Computed values

- α-PbO2-type ZnF2: r2SCAN theoretical Eg 4.35 eV; vs measured: ZnF2 (P42/mnm): band gap 7.0 eV